Simulation summary

[transition-state theory on r²SCAN+rVV10] a single Ru adatom on Cu(100) with Au in a quarter of its top layer (remark: not checked against measurements; the adatom is metastable, as it's lower once it enters or rearranges the surface; the added element's arrangement is assumed): per-path rate constant for hopping in the lowest-barrier direction at 25 °C = 390 s⁻¹, per-path rate constant for hopping in the lowest-barrier direction at 100 °C = 41000 s⁻¹, per-path rate constant for hopping in the lowest-barrier direction at 250 °C = 8.3e+06 s⁻¹, per-path rate constant for hopping in the lowest-barrier direction at 400 °C = 1.6e+08 s⁻¹
[transition-state theory on r²SCAN+rVV10] a single W adatom on one layer of pseudomorphic Al on Ru(0001) (remark: not checked against measurements; functionals disagree on its spin; the added element's arrangement is assumed): per-path rate constant for hopping in the lowest-barrier direction at 25 °C = 6.4e+07 s⁻¹, per-path rate constant for hopping in the lowest-barrier direction at 100 °C = 5.3e+08 s⁻¹, per-path rate constant for hopping in the lowest-barrier direction at 250 °C = 6e+09 s⁻¹, per-path rate constant for hopping in the lowest-barrier direction at 400 °C = 2.3e+10 s⁻¹